DFT results

We ran optB88-vdW//rev-vdW-DF2 on the reaction Ni(dmap)2* → Ni(CH3N(CH3)CH2C(CH3)O)(dmap)* + H* on Ni/Si-terminated NiSi(111) precovered with 2.6 N(CH3)2 per nm² (1.54 nm² cell, dmap: 1-dimethylamino-2-propoxide) (remark: the same calculation in rev-vdW-DF2 missed its lab check on clean surfaces' barriers; the layer rearranges into a higher form than its reference, and a lower one may exist; a lower path, on which other bonds change too, may exist) and found that its activation barrier from the adsorbed reactant is 2.18 eV.